First-principles data

With r2SCAN ΔSCF on r2SCAN+rVV10 geometries, we obtain for a C atom (bonded to 2 C and Co, and to Cu of the surface) of intact adsorbed dicobalt hexacarbonyl tert-butylacetylene on uncovered (111) face of copper (surface coverage 0.67 nm⁻²) (remark: its lab check passed, but had no case like this; partly dissociated, with a bond stretched by over 18%) a core-level C 1s binding energy (from the Fermi level, calibrated to one measured line) of 283.26 eV.
With rev-vdW-DF2, we obtain for an adatom of phosphorus on the (100)-oriented molybdenum surface (1.3 phosphorus atoms per square nanometre, energetically most favourable site) (remark: this method missed its lab check on pure metals) an adsorption energy (P taken from gaseous PH3 minus 3/2 H2, negative if exothermic) of -3.40 eV.
Calculations on an unsupported (110) film with a thickness of 0.44 nm, made of Al3Ru2 (space group I4/mmm) (2-atomic-layer-thick film) with PBEsol on rescaled r2SCAN geometries (remark: functionals differ widely on its moments) yield a largest atomic magnetic moment of 0.00 μB.
Calculations on the sublimation Mg4(OiPr)4(Me)4(s) → Mg4(OiPr)4(Me)4(g) (crystal of discrete molecules packed in P2/c, 2 f.u. in the primitive cell) with rev-vdW-DF2 (remark: this method missed its lab check on differences between like compounds; this functional's sublimation energies depend on the pseudopotentials) yield a static sublimation energy (no vibrations) of 138.1 kJ/mol, a sublimation enthalpy at 298 K of 135.6 kJ/mol, an energy to separate the crystal into unrelaxed molecules of 147.2 kJ/mol and an energy change of a free molecule on relaxing from its shape in the crystal of -9.1 kJ/mol.
With PBEsol ΔSCF on r2SCAN+rVV10 geometries, we obtain for a surface Al atom (bonded to 5 O; 1.6 Å below the adsorbate-free surface's top heavy atom) beside reacted BCl3 (split into BCl2 (on O) and Cl (on Al)) on hydroxylated α-Al2O3(0001), with 5.1 terminal OH and 5.1 bridging OH per nm² (coverage 0.73 per nm²) (remark: its lab check passed, but had no case like this; its calibration, in a metal, may not carry over; other products may be lower) a core-level Al 2p3/2 binding energy (from the vacuum level of the adsorbate-free surface, calibrated to one measured line) of 80.04 eV.
With r2SCAN+rVV10, we obtain for the reaction Ga-O + NH3 → Ga-NH2 + H-O of one molecule with one Ga-O bond in amorphous phase of InGaZnO4 (lowest among the bonds of this kind examined) (remark: this method missed its lab check on reaction energies; a learned potential made the glass; the search is unsure in glasses with a metal; the attacked bond doesn't fully break; includes a lasting rearrangement of the glass) a reaction energy (from the free gas and the empty glass, negative if favourable) of -0.22 eV.
With harmonic transition-state theory on optB88-vdW//rev-vdW-DF2, we obtain for the elementary step *SiH3Cl → *SiH2Cl + *H on Si-terminated C54-TiSi2(111) in the presence of 3.7 preadsorbed N(CH3)2 per nm² (periodic surface cell of 1.36 square nanometres) (remark: the same calculation in rev-vdW-DF2 missed its lab check on clean surfaces' barriers; an adsorbed state may be short-lived; it may split as it lands; no saddle, as the path falls straight to the products) a log10 of the forward rate constant in s⁻¹ (200 °C) of 8.6, a log10 of the forward rate constant in s⁻¹ (300 °C) of 8.9 and a log10 of the forward rate constant in s⁻¹ (400 °C) of 9.1.
With r2SCAN+rVV10, we obtain for the reaction Si-O + NH3 → Si-NH2 + H-O of one molecule with one Si-O bond in amorphous phase of Hf2Si2O5N2 (reaction at one typical bond 1.6 Å long, with 2 O and 2 N around the attacked silicon and 1 Si and 2 Hf around the outgoing oxygen, whose remaining bonds lie 94° and 154° from the reacting bond) (remark: a learned potential made the glass; the highest of 3 saddles; a higher saddle may lie on the way) a calculated gap of the cell at Γ (at the transition state) of 3.42 eV.
Calculations on bulk InSb (F-43m) in which 3.12% of the indium sites are occupied by yttrium (impurity density 4.5×10²⁰ cm⁻³) (neutral dopants in a periodic supercell, lattice constants fixed at the undoped r2SCAN+rVV10 values, without SOC) with HSE06 on r2SCAN geometries (remark: not checked against measurements) yield a number of free carriers per dopant in the host's bands of 0.00, a calculated band gap of the undoped host of 0.317 eV and a calculated gap between the doped cell's filled and empty bands (at the sampled k-points) of 0.461 eV.
Calculations on Ti at the Rh(111)/TaN(0001) coincidence interface with N-terminated WC-type TaN (one solute per 1.00 nm² of interface, lattice-matched at 16:13 surface cells with a 13.9° twist, mismatch strain of 1.5% and 1.5% taken up by TaN) with GGA-PBEsol (remark: the same calculation in r2SCAN missed its lab check; an idealized interface, with no sites tried inside the TaN; the fracture surfaces are metastable) yield a Rice-Wang change in the work of separation per solute atom (negative if embrittling) (solute on the Rh fracture surface) of 1.02 eV.
With r2SCAN meta-GGA, we obtain for an added Re atom in a-Ru50Zr50 (relaxed from the largest voids, site-averaged) (remark: this method missed its lab check; a learned potential made the glass; single hops understate the barrier to diffusion) a barrier of the easiest single hop of 1.05 eV.
Calculations on a Ga atom (bonded to 5 O; to 4 O without the defect; 2.33 Å from the defect) at an O vacancy holding one H (charge +1; as H on metal; the missing O was bonded to 3 Ga; nearest metals Ga at 1.6 Å, Ga at 1.9 Å, Ga at 2.3 Å, Ga at 3.2 Å and Ga at 3.6 Å) in amorphous Ga-Zn oxide (Ga:Zn = 5:1) with LAK on r2SCAN geometries (remark: such values missed their lab check; a learned potential made the glass; includes a lasting rearrangement of the glass) yield a quadrupole coupling C_Q of ⁷¹Ga of 20.3 MHz.
Calculations on the gas-phase dissociation MnCp(CO)(PF3) → MnCp(PF3) + CO with B2GP-PLYP-D3(BJ)//ωB97X-D3(BJ) (remark: not checked against measurements; a ground state's spin is unsure; spin-contaminated) yield a bond dissociation energy at 0 K of 1.83 eV.
Calculations on palladium diffusing by the vacancy mechanism in IrSi (space group Pnma) (Ir-substitutional, in a pair with V_Ir, axes chosen so that c > a > b, rich limits at Δμ_i = 0 or zero vacancy formation energy, whichever is reached first, without other compounds) with r2SCAN meta-GGA (remark: this method missed its lab check; an upper bound; diffusion in real samples may be far faster) yield an activation energy of diffusion with equilibrium vacancies (Ir-rich) of 4.93 eV and an activation energy of diffusion with equilibrium vacancies (Si-rich) of 3.47 eV.
Calculations on polar orthorhombic (Pca21) ZrO2 with Y on 6.25% of the cation sites and Cl on 3.12% of the anion sites (stress-free, one quasi-random Zr30Y2O62Cl2 cell, single domain, axis 1 the long one and 3 along the polarization as counted from fluorite) with r2SCAN+rVV10 yield a clamped-ion piezoelectric constant e33 of 0.60 C/m², an internal-strain part of the piezoelectric constant e33 of -2.56 C/m² and a clamped-ion elastic constant C33 of 400 GPa.
With ωB97M-V/C-PCM//B3LYP-D4, we obtain for the Ge-O bond-breaking step in wet etching of GeO2 (modeled by the Ge(OH)3-OGe(OH)3 cluster) by liquid water (extra explicit H2O: 2, medium: pure water, mechanism: associative) (remark: this method missed its lab check) a Gibbs energy of the reactant complex relative to the separated reactants (25 °C) of 9.1 kJ/mol, a Gibbs energy of the first transition state relative to the separated reactants (Ge-O forms, 25 °C) of 26.6 kJ/mol, a Gibbs energy of the first intermediate relative to the separated reactants (adduct, 25 °C) of 19.9 kJ/mol, a Gibbs energy of the second intermediate relative to the separated reactants (adduct, 25 °C) of 67.0 kJ/mol and a Gibbs energy of the product complex relative to the separated reactants (25 °C) of 13.0 kJ/mol.